First-principles data

DFT-r2SCAN gives monoclinic CaLaGa3OS6 (P21, #4) a La 5d orbital occupancy per atom of 1.4, a La 5d-band center vs. VBM (occupied states) of -2.49 eV, a La 4f orbital occupancy per atom of 0.2, a La 4f-band center vs. VBM (occupied states) of -1.46 eV, a Ga 4s orbital occupancy per atom of 0.9 and a Ga 4s-band center vs. VBM (occupied states) of -7.13 eV.
DFT-r2SCAN gives tetragonal YCu4As2 (P42/mnm, #136) an Y 4d orbital occupancy per atom of 2.3, a band center ε_4d − EF of occupied Y states of -3.41 eV, a Cu 3d orbital occupancy per atom of 9.7, a band center ε_3d − EF of occupied Cu states of -3.53 eV, an As 4s orbital occupancy per atom of 1.6 and a band center ε_4s − EF of occupied As states of -12.28 eV.
r2SCAN+rVV10 predicts that hexagonal KPbSb (P63mc, #186) has a Sb 5s orbital occupancy per atom of 1.7, a Sb 5s-band center vs. VBM (occupied states) of -8.90 eV, a Sb 5p orbital occupancy per atom of 3.7 and a Sb 5p-band center vs. VBM (occupied states) of -2.08 eV.
r2SCAN+rVV10 predicts that trigonal K6Po2O (P-3m1, #164) has a K 3p orbital occupancy per atom of 6.0, a K 3p-band center vs. VBM (occupied states) of -13.80 eV, a Po 6p orbital occupancy per atom of 5.3, a Po 6p-band center vs. VBM (occupied states) of -0.75 eV, an O 2p orbital occupancy per atom of 5.4 and an O 2p-band center vs. VBM (occupied states) of -0.23 eV.
r2SCAN+U gives orthorhombic NiMoO(PO4)2 (Pnma, #62) an O 2p orbital occupancy per atom of 4.9 and an O 2p-band center vs. VBM (occupied states) of -3.69 eV.
DFT-r2SCAN gives tetragonal ordered Hf0.5Zr0.5NbGe (I4mm, #107) a Hf 5d orbital occupancy per atom of 3.0, a band center ε_5d − EF of occupied Hf states of -2.01 eV, a Zr 4d orbital occupancy per atom of 3.1, a band center ε_4d − EF of occupied Zr states of -1.90 eV, a Nb 4d orbital occupancy per atom of 4.3 and a band center ε_4d − EF of occupied Nb states of -2.11 eV.
r2SCAN+U predicts that monoclinic CaMnGe2O7 (C2, #5) has a Mn 3d orbital occupancy per atom of 4.7, a Mn 3d-band center vs. VBM (occupied states) of -3.89 eV, a Ge 4s orbital occupancy per atom of 0.5, a Ge 4s-band center vs. VBM (occupied states) of -7.30 eV, a Ge 4p orbital occupancy per atom of 0.9 and a Ge 4p-band center vs. VBM (occupied states) of -4.14 eV.
DFT-r2SCAN predicts that tetragonal ScFe12 (I4/mmm, #139) has a Sc 3d orbital occupancy per atom of 1.9, a band center ε_3d − EF of occupied Sc states of -1.84 eV, a Fe 3d orbital occupancy per atom of 6.8 and a band center ε_3d − EF of occupied Fe states of -2.38 eV.
r2SCAN+rVV10 predicts that monoclinic Co2VTe3 (P21/m, #11) has a Co 3d orbital occupancy per atom of 7.9, a band center ε_3d − EF of occupied Co states of -2.22 eV, a V 3d orbital occupancy per atom of 3.9, a band center ε_3d − EF of occupied V states of -2.19 eV, a Te 5s orbital occupancy per atom of 1.8 and a band center ε_5s − EF of occupied Te states of -11.81 eV.
DFT-r2SCAN gives monoclinic TlRuF5 (C2/c, #15) a F 2p orbital occupancy per atom of 5.5 and a F 2p-band center vs. VBM (occupied states) of -4.71 eV.
r2SCAN+rVV10 gives orthorhombic Ga2Se3 (Imm2) a Ga 4s orbital occupancy per atom of 1.0, a Ga 4s-band center vs. VBM (occupied states) of -7.82 eV, a Ga 4p orbital occupancy per atom of 1.7, a Se 4p orbital occupancy per atom of 4.4 and a Se 4p-band center vs. VBM (occupied states) of -3.21 eV.
DFT-r2SCAN gives triclinic KBi(IO3)3(OH) (P-1, #2) a K 3p orbital occupancy per atom of 6.0, a K 3p-band center vs. VBM (occupied states) of -11.05 eV, a Bi 6s orbital occupancy per atom of 1.8, a Bi 6s-band center vs. VBM (occupied states) of -7.69 eV, a Bi 6p orbital occupancy per atom of 1.2 and a Bi 6p-band center vs. VBM (occupied states) of -4.02 eV.
DFT-r2SCAN predicts that tetragonal LuNi4As2 (P42/mnm, #136) has a Lu 5d orbital occupancy per atom of 2.5, a Lu 4f orbital occupancy per atom of 14, a band center ε_4f − EF of occupied Lu states of -5.13 eV, a Ni 3d orbital occupancy per atom of 8.9, a band center ε_3d − EF of occupied Ni states of -2.03 eV and an As 4s orbital occupancy per atom of 1.5.
r2SCAN+U gives monoclinic KTl2NpBr6 (P21/c, #14) a Np 5f orbital occupancy per atom of 4.2, a Np 5f-band center vs. VBM (occupied states) of -0.32 eV, a Br 4p orbital occupancy per atom of 5.4 and a Br 4p-band center vs. VBM (occupied states) of -2.35 eV.
DFT-r2SCAN gives tetragonal La2Ni4BiSb3 (P-4m2, #115) a La 5d orbital occupancy per atom of 2.3, a band center ε_5d − EF of occupied La states of -2.65 eV, a La 4f orbital occupancy per atom of 0.2, a band center ε_4f − EF of occupied La states of -1.67 eV, a Ni 3d orbital occupancy per atom of 9.0 and a band center ε_3d − EF of occupied Ni states of -1.80 eV.
DFT-r2SCAN gives CsRb3Zn2Pb2 (Pm) a Cs 5p orbital occupancy per atom of 6.0, a Cs 5p-band center vs. VBM (occupied states) of -10.16 eV, a Rb 4p orbital occupancy per atom of 6.0, a Rb 4p-band center vs. VBM (occupied states) of -12.77 eV, a Zn 3d orbital occupancy per atom of 10 and a Zn 3d-band center vs. VBM (occupied states) of -7.08 eV.
DFT-r2SCAN predicts that rhombohedral LaRh4Se8 (R-3m, #166) has a La 5d orbital occupancy per atom of 1.9, a La 4f orbital occupancy per atom of 0.3, a band center ε_4f − EF of occupied La states of -1.52 eV, a Rh 4d orbital occupancy per atom of 7.9, a band center ε_4d − EF of occupied Rh states of -2.45 eV and a Se 4p orbital occupancy per atom of 4.3.
DFT-r2SCAN predicts that tetragonal Mg3AgAu2 (P4/mmm, #123) has an Ag 4d orbital occupancy per atom of 9.9, a band center ε_4d − EF of occupied Ag states of -5.38 eV, an Au 5d orbital occupancy per atom of 9.8 and a band center ε_5d − EF of occupied Au states of -5.09 eV.
DFT-r2SCAN predicts that Ti3Co (Cmcm) has a Ti 3d orbital occupancy per atom of 2.9, a band center ε_3d − EF of occupied Ti states of -1.46 eV, a Co 3d orbital occupancy per atom of 7.9 and a band center ε_3d − EF of occupied Co states of -2.31 eV.
DFT-r2SCAN predicts that orthorhombic Sc2PtAl (Pmm2, #25) has a Sc 3d orbital occupancy per atom of 1.9, a band center ε_3d − EF of occupied Sc states of -2.30 eV, a Pt 5d orbital occupancy per atom of 8.9, a band center ε_5d − EF of occupied Pt states of -3.75 eV, an Al 3p orbital occupancy per atom of 2.6 and a band center ε_3p − EF of occupied Al states of -2.66 eV.
DFT-r2SCAN gives YFe (Pnma) an Y 4d orbital occupancy per atom of 2.1, a band center ε_4d − EF of occupied Y states of -1.55 eV, a Fe 3d orbital occupancy per atom of 6.8 and a band center ε_3d − EF of occupied Fe states of -2.28 eV.
DFT-r2SCAN predicts that Sr2PdAg2 (C2/m) has a Pd 4d orbital occupancy per atom of 9.7, a band center ε_4d − EF of occupied Pd states of -2.32 eV, an Ag 4d orbital occupancy per atom of 9.9 and a band center ε_4d − EF of occupied Ag states of -4.89 eV.
r2SCAN+rVV10 gives orthorhombic CsEuMgSe3 (Cmcm, #63) a Cs 5p orbital occupancy per atom of 6.0, a band center ε_5p − EF of occupied Cs states of -7.87 eV, a Eu 5d orbital occupancy per atom of 1.8, a Eu 4f orbital occupancy per atom of 6.5, a band center ε_4f − EF of occupied Eu states of -0.85 eV and a Se 4p orbital occupancy per atom of 4.9.
r2SCAN+rVV10 gives Tl3Br5Cl (C2/m) a Tl 6s orbital occupancy per atom of 1.5, a Tl 6s-band center vs. VBM (occupied states) of -4.44 eV, a Tl 6p orbital occupancy per atom of 1.1, a Br 4p orbital occupancy per atom of 5.3, a Br 4p-band center vs. VBM (occupied states) of -1.42 eV and a Cl 3p orbital occupancy per atom of 5.4.
r2SCAN+U predicts that orthorhombic CsMnCl3·2H2O (Pcca, #54) has a Cs 5p orbital occupancy per atom of 6.0, a Cs 5p-band center vs. VBM (occupied states) of -6.80 eV, a Mn 3d orbital occupancy per atom of 5.2, a Mn 3d-band center vs. VBM (occupied states) of -2.21 eV, an O 2p orbital occupancy per atom of 5.0 and an O 2p-band center vs. VBM (occupied states) of -4.91 eV.
r2SCAN+rVV10 predicts that C17H16N4O2 (P-1) has a C 2p orbital occupancy per atom of 2.7, a C 2p-band center vs. VBM (occupied states) of -4.57 eV, a H 1s orbital occupancy per atom of 0.7, a H 1s-band center vs. VBM (occupied states) of -5.47 eV, an O 2p orbital occupancy per atom of 4.1 and an O 2p-band center vs. VBM (occupied states) of -4.49 eV.
DFT-r2SCAN predicts that orthorhombic LaFe5P3 (Cmcm, #63) has a La 5d orbital occupancy per atom of 2.4, a band center ε_5d − EF of occupied La states of -3.15 eV, a La 4f orbital occupancy per atom of 0.2, a band center ε_4f − EF of occupied La states of -1.83 eV, a Fe 3d orbital occupancy per atom of 6.8 and a band center ε_3d − EF of occupied Fe states of -2.88 eV.
r2SCAN+rVV10 gives monoclinic Ag5MnTe6 (C2/m, #12) an Ag 4d orbital occupancy per atom of 9.8, a band center ε_4d − EF of occupied Ag states of -4.52 eV, a Mn 3d orbital occupancy per atom of 5.4, a band center ε_3d − EF of occupied Mn states of -3.37 eV, a Te 5s orbital occupancy per atom of 1.9 and a band center ε_5s − EF of occupied Te states of -11.42 eV.
DFT-r2SCAN gives IrInGe (Pnma) a Ge 4s orbital occupancy per atom of 1.4, a band center ε_4s − EF of occupied Ge states of -9.35 eV, a Ge 4p orbital occupancy per atom of 2.6 and a band center ε_4p − EF of occupied Ge states of -4.64 eV.
r2SCAN+rVV10 gives trigonal ordered Mg0.2Hg0.8Te (P3m1, #156) a Hg 5d orbital occupancy per atom of 10, a band center ε_5d − EF of occupied Hg states of -7.05 eV, a Te 5s orbital occupancy per atom of 1.9, a band center ε_5s − EF of occupied Te states of -11.30 eV, a Te 5p orbital occupancy per atom of 4.9 and a band center ε_5p − EF of occupied Te states of -2.42 eV.
DFT-r2SCAN gives monoclinic Ca8Pt2Sb (C2/m, #12) a Pt 5d orbital occupancy per atom of 9.5, a band center ε_5d − EF of occupied Pt states of -3.19 eV, a Sb 5s orbital occupancy per atom of 1.9, a band center ε_5s − EF of occupied Sb states of -9.47 eV, a Sb 5p orbital occupancy per atom of 4.9 and a band center ε_5p − EF of occupied Sb states of -2.68 eV.
r2SCAN+rVV10 gives monoclinic RbThTe2Br (P21/m, #11) a Rb 4p orbital occupancy per atom of 6.0, a Rb 4p-band center vs. VBM (occupied states) of -10.56 eV, a Th 6d orbital occupancy per atom of 2.3, a Th 5f orbital occupancy per atom of 0.6, a Th 5f-band center vs. VBM (occupied states) of -0.95 eV and a Te 5s orbital occupancy per atom of 1.7.